{"formula": "gas-phase dissociative ionization e⁻ + AsH(tBu) → AsH + tBu⁺ + 2 e⁻", "xc": "B2GP-PLYP-D3(BJ)//ωB97X-D3(BJ)", "remark": "not checked against measurements", "thermochemical threshold energy at 0 K [eV]": 8.92}
{"formula": "gas-phase reaction Ru(CH2CHCH2)2(cod) → Ru(cyclo[CH2CH2CHCHCH2CHCHCH])(CH2CHCH2) + CH3CHCH2", "case": "cod: 1,5-cyclooctadiene", "xc": "ωB97M(2)//PBE0-D3(BJ)", "remark": "not checked against measurements", "reaction enthalpy at 298 K [kJ/mol]": 143.5}
{"formula": "amorphous 2:1:3 indium-gallium-zinc oxide", "case": "O atom (bonded to 2 In and 1 Ga; 3.91 Å from the defect) at interstitial H (charge -1; as H on metal; nearest metals Zn at 1.7 Å, In at 2.0 Å, Zn at 3.0 Å, In at 3.0 Å and Zn at 3.5 Å)", "xc": "LAK on r²SCAN geometries", "remark": "such values missed their lab check; a learned potential made the glass; usually not the lowest form at this charge", "quadrupole coupling C_Q of ¹⁷O [MHz]": 4.47}
{"formula": "polar orthorhombic (Pca21) Hf0.5Zr0.5O2 with Ge on 6.25% of the cation sites", "case": "stress-free, one quasi-random Hf15Zr15Ge2O64 cell", "xc": "DFT-r2SCAN", "mean static permittivity (at fixed strain)": 25.7, "static permittivity along the long axis a (at fixed strain)": 19.9, "static permittivity along b (at fixed strain)": 28.9, "static permittivity along the polar axis c (at fixed strain)": 28.2}